Relaxed structures from a DFT study of these cases:
- C on O's site with added H near the interface of amorphous SiO2 on amorphous InGaZnO4
- C on O's site near the interface of amorphous SiO2 on amorphous InGaZnO4

They can include metastable forms and reference structures, such as a clean host or a free molecule. Learned potentials proposed many of the starting structures, and made any amorphous part.

A periodic cell (CGa20HIn20O149Si35Zn20, charge +4, net moment 1 μB), relaxed in r2SCAN:
246
Lattice="11 0 0 0 11 0 0 0 26.3236" pbc="T T T"
O 7.483 9.471 0.124
O 4.71 10.045 0.065
O 6.768 1.592 0.206
Si 9.148 9.848 0.216
O 4.694 3.326 0.43
Zn 0.513 5.641 0.401
O 1.708 7.294 0.614
Ga 6.281 10.897 0.604
Zn 8.749 2.006 0.695
O 2.091 2.356 0.676
In 5.271 5.318 0.744
O 9.632 5.906 0.773
O 2.032 10.226 0.763
O 10.141 8.807 0.986
O 9.069 0.167 1.183
H 6.6 7.624 1.416
Ga 1.084 8.682 1.845
Zn 2.513 3.795 1.91
In 1.84 0.86 2.143
In 9.171 7.29 2.112
O 8.881 3.18 2.222
O 0.825 4.691 2.2
C 6.371 6.903 2.224
O 6.227 10.595 2.401
O 4.003 5.021 2.47
O 7.349 6.16 2.656
Zn 4.686 9.281 2.714
Ga 10.522 3.539 2.913
O 2.847 8.417 2.87
Zn 8.189 10.622 2.912
O 0.059 7.43 3.143
O 5.5 7.413 3.122
O 0.801 10.141 3.136
O 0.333 1.896 3.178
O 5.874 2.456 3.246
O 3.522 10.976 3.199
Zn 3.478 6.682 3.39
O 8.458 8.806 3.422
Zn 7.751 2.63 3.631
O 2.992 2.752 3.623
Ga 4.617 3.684 3.675
Zn 0.711 5.78 4.044
In 5.318 0.638 4.114
Ga 2.348 9.848 4.176
O 8.465 0.866 4.374
O 10.255 4.469 4.555
In 10.685 0.617 4.705
Zn 6.915 8.241 4.693
In 9.996 8.236 4.85
O 5.559 9.624 4.773
O 2.443 6.065 4.893
O 4.822 4.477 5.334
O 8.304 7.055 5.303
O 1.816 0.46 5.357
Ga 2.688 2.077 5.353
O 7.39 3.239 5.534
In 8.293 5.098 5.678
O 2.792 8.918 5.691
O 4.447 1.602 5.801
O 10.724 9.848 5.804
O 0.16 6.923 6.08
O 1.965 3.54 6.333
Ga 3.268 4.973 6.288
O 10.285 1.862 6.377
Zn 10.931 3.704 6.39
Zn 4.726 8.94 6.4
In 8.186 1.412 6.524
Ga 1.905 7.466 6.465
Ga 5.744 3.528 6.73
O 6.229 7.911 7.087
O 9.567 4.893 7.329
In 2.004 10.439 7.307
O 8.205 10.469 7.269
O 3.109 6.412 7.399
O 6.786 4.938 7.538
O 6.236 1.806 7.565
Ga 4.559 0.956 7.74
Ga 10.256 6.632 7.721
Zn 10.076 9.832 7.664
O 4.143 3.887 7.84
O 4.181 10.145 7.772
O 2.755 1.358 7.92
O 1.502 8.528 8.047
Ga 7.521 8.901 7.952
O 9.226 8.09 8.102
Ga 2.432 3.08 8.407
Zn 10.472 1.661 8.529
O 8.598 2.297 8.494
Zn 5.779 6.658 8.533
O 0.363 10.96 8.535
Ga 8.017 4.089 8.71
O 0.588 3.273 8.772
O 0.54 6.081 8.886
In 2.365 7.059 9.421
Ga 6.798 1.553 9.469
O 4.379 7.72 9.541
O 5.019 0.823 9.676
O 6.923 9.247 9.657
Ga 10.834 4.632 9.803
O 6.637 3.39 9.887
Zn 4.838 4.124 9.9
O 9.01 5.042 9.939
In 4.814 9.686 9.951
O 3.119 3.073 10.188
Zn 0.917 9.789 10.178
O 6.332 6.198 10.43
O 3.551 5.583 10.564
O 2.852 10.236 10.795
O 7.661 0.797 10.874
O 10.293 10.535 10.897
In 3.126 1.235 11.103
O 1.399 8.096 11.078
In 8.376 9.764 11.084
Ga 7.973 5.94 11.274
O 9.769 2.661 11.435
O 0.578 5.039 11.419
Ga 4.807 6.785 11.371
Zn 2.402 4.323 11.545
O 8.976 7.423 11.686
In 7.741 2.678 11.939
Ga 10.575 1.054 11.954
O 1.274 1.77 12.024
O 4.805 8.606 12.036
O 5.664 2.558 12.299
In 0.17 7.007 12.397
O 7.594 4.704 12.579
Zn 10.562 3.954 12.706
In 2.713 9.023 12.809
O 7.624 9.577 12.993
O 3.586 1.187 13.138
O 4.588 5.809 13.073
O 2.211 6.947 13.371
O 9.904 0.161 13.473
Si 5.114 1.613 13.543
O 2.492 4.242 13.467
Zn 8.543 7.956 13.632
Ga 5.771 9.269 13.587
O 5.928 0.211 13.656
O 10.198 5.627 13.67
O 10.438 8.501 13.712
O 1.365 10.295 13.741
In 5.97 4.316 13.939
Si 3.133 5.705 13.903
Zn 7.887 0.255 14.062
In 1.904 2.149 14.085
O 8.205 2.19 14.072
O 10.839 2.765 14.181
Si 10.845 9.999 14.182
O 6.59 7.74 14.34
O 4.065 9.264 14.518
O 5.154 2.617 14.777
Si 9.456 2.655 15.041
Si 9.744 5.576 15.231
O 8.632 6.771 15.427
O 3.44 5.723 15.479
O 9.085 4.143 15.567
O 6.383 5.344 15.592
Si 6.968 6.804 15.627
O 10.402 10.133 15.75
O 2.058 2.122 16.056
Si 4.016 9.745 16.098
O 0.029 5.821 16.15
O 5.385 10.596 16.25
O 9.711 1.649 16.272
O 7.899 10.854 16.384
O 2.728 10.617 16.488
Si 9.512 0.099 16.691
O 4.367 3.759 17.009
Si 3.575 5.143 16.999
O 6.578 7.535 16.999
O 4.125 8.505 17.113
Si 6.5 0.212 17.221
Si 2.439 1.072 17.194
O 6.291 1.805 17.384
O 2.074 4.983 17.595
Si 0.582 5.593 17.643
Si 5.193 7.537 17.849
Si 4.952 2.578 17.917
O 3.774 1.471 18.047
O 4.444 6.124 17.952
O 9.863 10.848 18.233
O 1.238 0.953 18.27
O 0.617 7.063 18.322
O 10.586 4.626 18.488
O 6.474 10.516 18.679
Si 10.882 0.78 19.108
O 10.044 2.152 19.328
O 5.678 8.059 19.305
O 5.375 3.223 19.354
O 2.643 8.1 19.706
Si 10.361 3.663 19.762
Si 1.158 7.447 19.777
Si 5.887 9.573 19.848
O 3.151 4.272 20.32
O 4.408 9.976 20.402
O 0.231 0.125 20.541
O 0.175 8.502 20.505
Si 4.71 3.995 20.581
O 0.702 3.557 20.655
O 9.18 4.266 20.743
O 1.237 6.115 20.689
O 5.368 5.454 20.907
Si 3.364 8.868 20.94
Si 1.783 4.655 21.06
O 6.846 9.616 21.146
Si 0.621 9.803 21.366
O 2.199 9.658 21.746
O 4.858 3.106 21.933
O 4.08 7.709 21.874
Si 5.046 6.441 22.134
O 6.151 0.894 22.3
Si 8.825 4.008 22.285
O 7.448 3.216 22.471
Si 6.779 10.432 22.544
O 6.485 7.021 22.634
Si 6.061 2.422 22.744
O 1.977 4.647 22.667
O 10.851 9.819 22.781
O 10.066 3.281 23.021
O 8.325 10.668 22.986
O 8.608 5.422 23.209
O 8.892 8.105 23.253
O 4.408 5.542 23.38
Si 7.869 6.884 23.426
Si 9.442 9.637 23.484
O 5.95 9.703 23.725
Si 2.979 4.907 23.868
O 5.723 2.53 24.331
Si 10.604 3.193 24.544
O 0.798 2.117 24.714
O 3.013 3.517 24.733
O 2.404 6.09 24.861
O 7.434 6.839 25.021
O 10.95 4.686 25.108
O 2.871 8.865 25.057
O 9.697 9.991 25.054
O 3.024 0.736 25.157
In 5.951 8.383 25.2
Si 2.285 2.198 25.362
O 9.257 2.86 25.423
In 8.72 5.007 25.546
Si 2.832 7.375 25.732
Si 5.969 2.874 25.869
Si 3.129 10.274 25.87
O 6.867 4.257 26.072
O 4.444 7.123 26.151

A periodic cell (CGa20HIn20O149Si35Zn20, charge +2, net moment 1 μB), relaxed in r2SCAN:
246
Lattice="11 0 0 0 11 0 0 0 26.3236" pbc="T T T"
O 7.525 9.509 0.125
O 6.77 1.653 0.212
Si 9.179 9.921 0.159
O 4.753 3.474 0.44
Zn 0.561 5.639 0.42
O 2.197 2.314 0.627
O 1.805 7.289 0.607
Ga 6.321 10.949 0.63
Zn 8.747 2.067 0.696
O 9.64 5.908 0.816
O 10.228 8.889 0.838
O 2.164 10.216 0.757
In 5.502 5.412 0.934
O 9.093 0.222 1.138
Zn 2.662 3.779 1.845
Ga 1.312 8.682 1.859
In 9.317 7.459 2.011
O 0.916 4.635 2.094
In 1.972 0.876 2.158
O 8.934 3.201 2.218
O 6.282 10.576 2.405
O 3.968 5.068 2.482
H 7.496 6.596 2.585
C 6.472 6.192 2.787
Zn 4.883 9.193 2.816
Ga 10.607 3.51 2.861
O 3.039 8.412 2.89
Zn 8.244 10.677 2.895
O 0.412 1.865 3.148
O 0.198 7.461 3.067
O 0.929 10.12 3.111
O 5.918 2.426 3.226
O 3.608 10.976 3.219
O 5.701 7.253 3.355
O 8.563 8.853 3.389
Zn 3.644 6.686 3.514
Zn 7.778 2.712 3.647
O 3.14 2.755 3.563
Ga 4.834 3.842 3.648
O 6.579 5.134 3.656
Zn 0.812 5.751 3.916
In 5.351 0.684 4.148
Ga 2.45 9.855 4.186
O 8.544 0.901 4.341
O 10.405 4.471 4.447
In 10.733 0.606 4.687
Zn 6.988 8.297 4.652
In 10.082 8.197 4.81
O 5.595 9.652 4.788
O 2.449 6.092 4.922
O 1.877 0.482 5.346
Ga 2.72 2.13 5.25
O 8.342 7.117 5.331
O 4.707 4.384 5.42
O 7.299 3.135 5.606
In 7.82 5.191 5.652
O 2.801 8.893 5.708
O 10.816 9.819 5.79
O 4.432 1.634 5.892
O 0.158 6.899 6.093
Zn 10.78 3.716 6.223
O 1.909 3.474 6.341
Ga 3.174 4.919 6.301
O 10.276 1.836 6.366
Zn 4.739 8.909 6.385
In 8.164 1.346 6.492
Ga 1.897 7.435 6.477
Ga 5.605 3.334 6.726
O 6.179 7.812 7.087
O 9.36 4.864 7.197
O 8.176 10.363 7.157
In 1.948 10.414 7.268
O 3.062 6.34 7.439
O 6.62 4.86 7.544
O 6.2 1.663 7.631
Ga 10.144 6.541 7.637
Zn 10.032 9.752 7.6
Ga 4.499 0.885 7.806
O 4.166 10.077 7.783
O 4.073 3.781 7.905
Ga 7.488 8.816 7.902
O 2.701 1.24 8.103
O 9.188 8.028 8.137
O 1.513 8.506 8.079
Zn 10.453 1.629 8.446
Ga 2.361 3.007 8.402
O 8.562 2.233 8.473
Zn 5.667 6.551 8.499
O 0.286 10.896 8.506
Ga 7.975 4.031 8.616
O 0.541 3.215 8.809
O 0.441 6.029 8.834
In 2.298 6.968 9.413
Ga 6.777 1.481 9.472
O 4.325 7.644 9.549
O 6.888 9.225 9.604
O 4.982 0.75 9.757
Ga 10.781 4.589 9.78
O 6.618 3.329 9.882
Zn 4.787 4.03 9.869
O 8.951 4.958 9.899
In 4.774 9.609 9.924
Zn 0.886 9.688 10.08
O 3.061 3.017 10.216
O 6.296 6.153 10.418
O 3.504 5.52 10.569
O 2.801 10.141 10.8
O 7.662 0.747 10.881
O 10.289 10.419 10.914
In 3.076 1.15 11.041
In 8.355 9.691 11.008
O 1.349 8.019 11.064
Ga 7.937 5.881 11.224
Ga 4.766 6.724 11.342
O 9.757 2.598 11.439
O 0.532 4.996 11.399
Zn 2.354 4.261 11.536
O 8.953 7.351 11.666
Ga 10.543 0.972 11.909
In 7.727 2.671 11.878
O 1.239 1.677 12.02
O 4.778 8.543 12.022
O 5.669 2.543 12.317
In 0.125 6.952 12.376
O 7.587 4.676 12.572
Zn 10.552 3.89 12.691
In 2.675 8.968 12.757
O 7.59 9.522 12.924
O 3.572 1.143 13.089
O 4.557 5.758 13.067
O 2.177 6.9 13.365
O 9.891 0.113 13.471
Si 5.089 1.568 13.522
O 2.451 4.196 13.464
Ga 5.746 9.226 13.541
O 5.91 0.168 13.628
Zn 8.506 7.91 13.585
O 10.196 5.563 13.672
O 10.398 8.444 13.714
O 1.347 10.221 13.756
Zn 7.88 0.227 13.922
In 5.941 4.254 13.9
Si 3.1 5.657 13.885
In 1.883 2.079 14.045
O 8.19 2.153 14.051
O 10.829 2.727 14.19
Si 10.822 9.939 14.175
O 6.577 7.714 14.331
O 4.044 9.226 14.486
O 5.105 2.559 14.768
Si 9.436 2.606 15.025
Si 9.725 5.519 15.22
O 8.611 6.712 15.409
O 3.406 5.687 15.467
O 9.065 4.09 15.571
O 6.35 5.298 15.551
Si 6.951 6.75 15.595
O 10.391 10.083 15.749
O 2.062 2.071 16.02
Si 4.006 9.704 16.058
O 10.998 5.777 16.158
O 5.365 10.57 16.215
O 9.691 1.606 16.263
O 7.889 10.801 16.381
O 2.718 10.565 16.478
Si 9.495 0.055 16.676
O 4.352 3.728 16.995
Si 3.558 5.11 16.979
O 6.575 7.469 16.981
O 4.128 8.466 17.076
Si 6.488 0.184 17.175
Si 2.438 1.029 17.161
O 6.285 1.778 17.343
O 2.063 4.945 17.59
Si 0.571 5.553 17.64
Si 5.187 7.497 17.82
Si 4.946 2.541 17.886
O 4.425 6.092 17.935
O 3.772 1.431 18.017
O 1.237 0.924 18.24
O 9.86 10.817 18.222
O 0.608 7.025 18.316
O 10.594 4.583 18.501
O 6.45 10.497 18.635
Si 10.891 0.74 19.088
O 10.067 2.115 19.34
O 5.373 3.173 19.327
O 5.675 8.033 19.27
O 2.652 8.058 19.678
Si 10.378 3.625 19.78
Si 1.168 7.407 19.765
Si 5.88 9.552 19.803
O 3.161 4.219 20.318
O 4.401 9.95 20.354
O 0.269 0.079 20.51
O 0.194 8.464 20.503
Si 4.728 3.955 20.561
O 0.716 3.531 20.68
O 9.186 4.227 20.738
O 1.254 6.076 20.672
O 5.384 5.419 20.849
Si 3.389 8.821 20.908
Si 1.808 4.626 21.074
O 6.848 9.617 21.083
Si 0.658 9.767 21.354
O 2.233 9.61 21.725
O 4.127 7.673 21.825
O 4.896 3.077 21.913
Si 5.105 6.409 22.089
O 6.169 0.876 22.324
Si 8.847 4.008 22.293
O 7.473 3.209 22.496
O 6.558 6.979 22.532
Si 6.833 10.418 22.493
O 2.029 4.667 22.673
Si 6.085 2.41 22.766
O 10.915 9.809 22.776
O 8.405 10.691 22.804
O 10.102 3.297 23.015
O 8.661 5.444 23.166
O 8.934 8.132 23.186
O 4.481 5.511 23.332
Si 7.913 6.906 23.377
Si 9.469 9.668 23.42
O 6.107 9.611 23.674
Si 3.064 4.885 23.867
O 5.72 2.536 24.338
Si 10.645 3.224 24.544
O 0.837 2.147 24.691
O 3.085 3.466 24.674
O 2.534 6.059 24.882
O 7.503 6.875 24.968
O 2.973 8.828 25.044
O 9.642 10.107 24.969
O 3.031 0.694 25.064
O 10.983 4.733 25.087
Si 2.334 2.168 25.32
In 6.031 8.418 25.269
O 9.309 2.889 25.418
In 8.773 5.051 25.529
Si 2.96 7.348 25.757
Si 3.208 10.262 25.827
Si 5.987 2.951 25.867
O 6.933 4.292 25.987
O 4.561 7.133 26.2
O 4.805 10.103 26.284

A periodic cell (CGa20HIn20O149Si35Zn20, charge +2, net moment 1 μB), relaxed in r2SCAN:
246
Lattice="11 0 0 0 11 0 0 0 26.3236" pbc="T T T"
Si 9.383 10.098 0.102
O 4.693 10.256 0.14
O 7.734 10.117 0.166
O 6.706 1.835 0.406
Zn 0.472 5.67 0.4
O 1.605 7.343 0.541
O 9.935 0.57 0.575
Zn 8.732 2.131 0.621
O 1.916 2.336 0.598
O 4.57 3.569 0.56
O 1.966 10.245 0.723
Ga 6.255 0.103 0.758
O 9.582 5.998 0.765
In 5.305 5.593 0.906
H 6.543 7.908 0.929
O 10.113 9.04 1.112
In 0.833 0.77 1.572
Zn 2.643 3.65 1.846
Ga 1.052 8.638 1.879
In 8.975 7.492 1.958
O 0.922 4.687 2.122
O 8.913 3.253 2.178
C 7.133 5.916 2.45
O 6.122 10.672 2.513
O 4.12 5.385 2.617
Zn 4.572 9.417 2.706
O 2.743 8.506 2.84
Ga 10.558 3.621 2.878
O 10.961 7.425 3.06
O 0.663 10.207 3.1
O 0.359 1.991 3.178
O 5.861 2.704 3.208
O 3.571 0.017 3.349
Zn 7.749 2.602 3.549
O 7.045 5.34 3.481
O 8.262 8.613 3.572
O 3.097 3.041 3.656
Ga 4.694 4.009 3.728
Zn 3.651 6.984 3.722
Zn 7.567 10.342 3.821
Zn 0.82 5.83 3.88
In 5.177 0.982 4.136
Ga 2.24 10.039 4.103
O 8.559 0.934 4.257
O 5.149 8.175 4.264
O 10.345 4.508 4.53
In 10.649 0.688 4.694
In 9.982 8.178 4.81
O 2.401 6.15 4.94
Zn 6.843 7.679 4.961
Ga 2.614 2.224 5.231
O 1.734 0.621 5.379
O 4.85 4.686 5.437
O 6.321 10.725 5.361
O 7.323 3.171 5.527
O 8.449 6.878 5.5
O 2.611 9.088 5.642
In 8.426 4.892 5.652
O 10.457 9.902 5.745
O 4.334 1.889 5.893
Zn 4.989 9.275 6.025
O 0.176 7.032 6.132
O 10.151 1.928 6.34
Ga 3.225 5.044 6.325
In 7.998 1.257 6.409
O 1.952 3.59 6.371
Zn 10.97 3.699 6.41
Ga 1.914 7.579 6.468
Ga 5.686 3.552 6.739
O 6.29 8 7.005
In 2.061 10.508 7.274
O 9.617 4.862 7.37
O 3.06 6.481 7.42
O 6.202 1.867 7.59
O 6.769 4.934 7.584
O 4.257 10.159 7.583
Ga 4.583 0.972 7.721
Ga 10.221 6.648 7.689
Zn 10.098 9.86 7.668
O 8.223 10.606 7.656
O 4.107 3.969 7.899
Ga 7.553 8.925 7.974
O 2.808 1.319 8.148
O 1.556 8.627 8.142
O 9.248 8.123 8.152
Zn 10.415 1.682 8.401
Ga 2.458 3.082 8.435
Zn 5.799 6.658 8.445
O 0.386 0.028 8.46
O 8.555 2.278 8.473
Ga 7.988 4.048 8.722
O 0.61 3.263 8.775
O 0.499 6.138 8.905
Ga 6.905 1.472 9.414
In 2.378 7.037 9.412
O 4.423 7.666 9.497
O 5.107 0.727 9.658
Ga 10.832 4.64 9.75
O 6.911 9.073 9.695
O 6.656 3.312 9.932
Zn 4.88 4.126 9.9
In 4.832 9.632 9.853
O 9.002 4.981 9.954
Zn 0.965 9.698 10.025
O 3.174 3.066 10.229
O 6.318 6.102 10.422
O 3.528 5.586 10.582
O 2.885 10.164 10.726
O 10.339 10.398 10.831
O 7.707 0.717 10.878
In 3.146 1.169 10.991
In 8.407 9.666 11.025
O 1.432 8.05 11.1
Ga 7.962 5.88 11.27
O 9.779 2.582 11.412
O 0.579 4.984 11.391
Ga 4.818 6.742 11.355
Zn 2.412 4.296 11.543
O 8.98 7.353 11.681
Ga 10.584 0.954 11.833
In 7.75 2.644 11.883
O 1.284 1.663 11.953
O 4.8 8.537 12.033
O 5.703 2.517 12.338
In 0.187 6.937 12.371
O 7.608 4.654 12.594
Zn 10.578 3.872 12.659
In 2.72 8.964 12.762
O 7.621 9.5 12.938
O 3.607 1.114 13.053
O 4.595 5.743 13.081
O 9.926 0.09 13.391
O 2.216 6.886 13.395
Si 5.111 1.544 13.533
O 2.49 4.182 13.464
O 10.211 5.549 13.642
Zn 8.551 7.896 13.612
Ga 5.778 9.206 13.562
O 5.933 0.144 13.658
O 10.449 8.432 13.686
O 1.385 10.234 13.734
Zn 7.909 0.21 13.895
In 5.964 4.23 13.925
Si 3.14 5.639 13.907
In 1.909 2.045 13.996
O 8.218 2.122 14.038
Si 10.853 9.938 14.13
O 10.859 2.702 14.157
O 6.617 7.711 14.373
O 4.081 9.208 14.51
O 5.107 2.537 14.78
Si 9.47 2.58 15.001
Si 9.758 5.491 15.196
O 8.651 6.689 15.418
O 9.093 4.063 15.542
O 3.449 5.647 15.49
O 6.387 5.28 15.569
Si 6.989 6.732 15.628
O 10.381 10.071 15.69
O 2.127 2.041 15.965
O 0.051 5.718 16.114
Si 4.04 9.679 16.086
O 9.716 1.577 16.236
O 5.386 10.555 16.274
O 7.898 10.778 16.417
O 2.732 10.525 16.48
Si 9.506 0.028 16.651
Si 3.59 5.092 17.015
O 6.619 7.431 17.03
Si 2.463 1.008 17.126
O 4.397 3.717 17.061
O 4.176 8.443 17.103
Si 6.513 0.158 17.24
O 6.309 1.754 17.401
O 2.083 4.92 17.609
Si 0.583 5.519 17.616
Si 4.958 2.502 17.937
Si 5.229 7.485 17.87
O 3.781 1.393 18.008
O 4.445 6.087 17.973
O 1.24 0.949 18.18
O 9.902 10.768 18.183
O 0.602 7.005 18.262
O 10.564 4.576 18.464
O 6.489 10.485 18.715
Si 10.905 0.733 19.03
O 10.044 2.087 19.259
O 5.712 8.037 19.323
O 5.343 3.068 19.416
O 2.631 8.09 19.617
Si 10.296 3.601 19.725
Si 1.167 7.397 19.707
Si 5.885 9.557 19.889
O 0.292 0.077 20.447
O 3.082 4.037 20.353
O 0.174 8.439 20.444
O 4.377 9.943 20.364
Si 4.651 3.835 20.636
O 1.308 6.058 20.595
O 0.599 3.545 20.669
O 9.046 4.128 20.653
O 5.248 5.328 20.884
Si 3.347 8.813 20.883
Si 1.745 4.583 21.05
O 6.768 9.665 21.236
Si 0.622 9.752 21.289
O 2.185 9.588 21.703
O 4.04 7.637 21.789
O 4.827 2.977 22.005
Si 5.001 6.372 22.088
Si 8.736 3.939 22.224
O 7.402 3.086 22.504
O 6.47 6.929 22.454
O 6.044 0.785 22.693
O 1.924 4.653 22.654
O 10.818 9.828 22.67
Si 6.744 10.33 22.726
Si 6.005 2.369 22.916
O 10.033 3.29 22.935
O 8.901 8.034 22.918
O 8.542 5.377 23.053
O 8.309 10.602 23.094
Si 7.849 6.865 23.241
O 4.368 5.509 23.351
Si 9.444 9.504 23.39
O 6.058 9.396 23.847
Si 2.919 4.949 23.863
O 5.661 2.667 24.482
Si 10.52 3.272 24.475
O 0.692 2.166 24.637
O 2.932 3.558 24.736
O 2.35 6.184 24.774
O 7.565 6.882 24.854
O 9.787 9.565 24.969
O 2.932 0.774 25.095
O 10.894 4.749 25.064
O 2.908 8.931 25.081
Si 2.178 2.226 25.3
O 9.12 3.005 25.305
In 8.661 5.129 25.498
In 6.185 8.428 25.586
Si 2.792 7.425 25.717
Si 3.125 10.349 25.888
Si 5.864 3.079 26.021
O 6.777 4.449 26.137
O 4.345 7.13 26.2

A periodic cell (CGa20HIn20O149Si35Zn20, net moment 1 μB), relaxed in r2SCAN:
246
Lattice="11 0 0 0 11 0 0 0 26.3236" pbc="T T T"
Si 9.356 10.189 0.123
O 7.678 10.187 0.152
O 3.93 7.23 0.291
O 4.566 10.385 0.302
O 6.732 1.934 0.358
O 9.914 0.617 0.507
O 4.644 3.701 0.538
O 1.26 7.537 0.462
Zn 8.817 2.126 0.63
Zn 0.442 5.739 0.617
Ga 6.237 0.222 0.72
O 2.083 2.539 0.737
In 5.315 5.762 0.827
O 1.902 10.444 0.805
C 6.738 7.367 1.076
O 9.582 5.853 1.198
O 9.951 9.091 1.189
Ga 0.782 8.783 1.882
Zn 2.973 3.854 1.988
In 8.712 7.543 2.001
In 1.744 1.037 2.184
O 8.988 3.182 2.238
Zn 4.377 9.495 2.22
O 1.047 4.749 2.272
O 6.06 10.893 2.486
O 4.244 5.3 2.658
H 5.816 7.679 2.813
O 2.516 8.482 2.786
Ga 10.618 3.667 2.89
O 10.808 7.523 3.124
O 5.993 2.861 3.223
O 0.647 10.289 3.208
O 3.426 10.938 3.187
O 0.401 2.077 3.404
Zn 3.489 6.942 3.409
O 3.115 2.516 3.459
O 5.212 8.066 3.493
Zn 7.829 2.445 3.554
Ga 5.537 4.541 3.781
O 8.143 8.584 3.827
In 4.952 1.193 3.938
Zn 0.711 5.964 3.949
Zn 7.306 10.298 3.884
O 6.963 5.692 4.052
Ga 2.235 9.874 4.127
O 8.516 0.792 4.368
O 10.291 4.57 4.539
In 10.636 0.615 4.705
O 2.426 6.216 4.88
Zn 6.859 7.464 4.945
In 9.957 8.269 4.888
Ga 2.566 2.242 5.197
O 5.936 10.771 5.203
O 1.81 0.562 5.4
O 4.758 4.591 5.452
In 8.351 4.972 5.471
O 7.3 3.144 5.627
O 2.887 9.017 5.618
O 4.279 1.931 5.946
O 10.769 9.853 5.877
O 8.643 6.993 5.986
O 0.262 7.021 6.089
Zn 4.894 9.425 6.064
O 1.863 3.624 6.244
Ga 3.142 5.018 6.202
Zn 10.87 3.686 6.32
O 10.186 1.865 6.375
Ga 1.995 7.575 6.432
In 8.01 1.298 6.461
Ga 5.608 3.474 6.719
O 6.13 7.985 6.778
O 9.47 4.778 7.329
O 8.185 10.402 7.285
In 1.957 10.531 7.26
O 3.203 6.451 7.37
Ga 10.037 6.654 7.495
O 6.147 1.787 7.64
O 6.569 4.927 7.623
Ga 4.473 1.008 7.715
Zn 10.038 9.83 7.705
O 4.165 10.192 7.694
Ga 7.503 8.77 7.824
O 4.024 3.945 7.937
Zn 5.314 6.567 8.044
O 1.618 8.614 8.066
O 2.708 1.332 8.213
O 9.211 8.124 8.338
Zn 10.418 1.704 8.417
O 8.515 2.228 8.465
Ga 2.434 3.105 8.525
O 0.321 10.993 8.542
Ga 7.948 4.053 8.608
O 0.409 6.167 8.744
O 0.593 3.288 8.794
Ga 6.793 1.478 9.444
In 2.284 7.03 9.366
O 4.38 7.642 9.448
O 6.837 9.126 9.52
O 5.008 0.746 9.74
Ga 10.768 4.719 9.653
In 4.762 9.626 9.786
O 6.656 3.303 9.929
Zn 4.903 4.203 9.878
O 8.935 4.929 9.929
Zn 0.935 9.726 10.061
O 3.188 3.093 10.302
O 6.206 5.967 10.511
O 3.398 5.644 10.58
O 7.668 0.682 10.845
O 2.842 10.149 10.771
In 8.353 9.6 10.87
O 10.289 10.342 10.894
In 3.166 1.167 11.005
O 1.368 8.042 11.062
Ga 7.892 5.829 11.233
O 0.507 5.003 11.325
Ga 4.753 6.747 11.307
O 9.77 2.523 11.414
Zn 2.344 4.321 11.538
O 8.925 7.304 11.642
In 7.746 2.646 11.829
Ga 10.576 0.913 11.852
O 1.28 1.61 11.967
O 4.769 8.526 12.007
O 5.713 2.513 12.346
In 0.138 6.929 12.334
Zn 10.534 3.867 12.611
O 7.658 4.624 12.618
In 2.704 8.954 12.735
O 7.581 9.487 12.806
O 3.608 1.127 13.085
O 4.559 5.735 13.071
O 9.932 0.078 13.434
O 2.189 6.899 13.377
Si 5.121 1.548 13.546
O 2.439 4.204 13.47
Zn 8.51 7.897 13.533
Ga 5.776 9.206 13.506
O 5.943 0.143 13.653
Zn 7.922 0.209 13.724
O 10.25 5.527 13.651
O 10.397 8.407 13.668
O 1.37 10.166 13.757
In 5.963 4.241 13.886
Si 3.114 5.655 13.897
In 1.905 2.074 13.995
O 8.225 2.105 14.025
O 10.858 2.703 14.126
Si 10.836 9.892 14.144
O 6.651 7.746 14.365
O 4.116 9.214 14.498
O 5.128 2.549 14.787
Si 9.481 2.554 14.982
Si 9.774 5.473 15.197
O 8.659 6.66 15.406
O 9.12 4.037 15.546
O 6.361 5.31 15.534
O 3.425 5.692 15.483
Si 7.008 6.741 15.607
O 10.37 10.009 15.705
O 2.117 2.063 15.975
O 0.049 5.736 16.138
Si 4.097 9.708 16.064
O 9.763 1.543 16.209
O 5.426 10.602 16.279
O 2.793 10.563 16.438
O 7.923 10.787 16.498
Si 9.533 0.005 16.662
O 4.406 3.764 17.03
Si 3.607 5.145 17.005
O 6.656 7.442 17.015
Si 2.518 1.027 17.113
O 4.223 8.485 17.1
Si 6.536 0.209 17.265
O 6.341 1.811 17.414
O 2.111 4.984 17.624
Si 0.599 5.554 17.636
Si 4.988 2.575 17.929
Si 5.275 7.522 17.864
O 3.827 1.448 17.992
O 4.481 6.127 17.961
O 1.34 0.871 18.2
O 9.981 10.733 18.181
O 0.594 7.037 18.298
O 10.62 4.576 18.48
O 6.484 10.556 18.747
Si 10.99 0.688 19.026
O 10.169 2.064 19.184
O 5.768 8.08 19.31
O 5.357 3.198 19.389
Si 10.394 3.555 19.715
O 2.641 8.063 19.666
Si 1.155 7.414 19.753
Si 5.901 9.596 19.905
O 4.378 9.953 20.342
O 3.154 4.212 20.402
O 0.339 0.086 20.474
O 0.194 8.477 20.499
O 9.106 3.965 20.612
O 1.235 6.069 20.632
O 0.7 3.524 20.663
Si 4.721 3.949 20.657
Si 3.379 8.817 20.905
O 5.376 5.407 20.968
Si 1.771 4.63 21.1
O 6.771 9.7 21.256
Si 0.667 9.78 21.351
O 2.233 9.6 21.732
O 4.118 7.682 21.811
O 4.897 3.027 21.971
Si 8.812 3.973 22.198
Si 5.072 6.429 22.191
O 7.463 3.165 22.563
O 6.112 0.855 22.654
O 1.927 4.716 22.698
O 8.667 5.515 22.674
O 6.495 7 22.674
Si 6.828 10.412 22.731
O 8.931 8.169 22.768
O 10.908 9.894 22.753
Si 6.057 2.436 22.921
O 10.099 3.41 23.001
O 8.405 10.714 23.018
Si 8.027 6.896 23.165
O 4.361 5.572 23.403
Si 9.483 9.574 23.391
Si 2.886 5.088 23.93
O 6.197 9.526 23.918
O 5.632 2.703 24.461
Si 10.528 3.425 24.568
O 2.308 6.381 24.728
O 0.71 2.345 24.786
O 2.918 3.725 24.826
O 8 6.898 24.79
O 9.679 9.531 24.991
O 2.781 9.077 25.144
O 2.921 0.923 25.159
O 10.877 4.905 25.187
Si 2.196 2.386 25.438
O 9.123 3.131 25.356
In 6.605 8.448 25.56
In 8.721 5.207 25.806
Si 2.589 7.574 25.805
Si 3.024 10.483 25.945
Si 5.905 3.184 25.98
O 6.782 4.555 25.993
